Calculated properties

DFT (r2SCAN) predicts that Pd2Pt2Te (Cmcm) has a formation energy of -0.14 eV per atom.